DFT results

We ran TPSS on ClK3Mo2O7 in P63/mmc, No. 194 and found that its hole mass (harmonic mean over directions) is 8.603 m_e.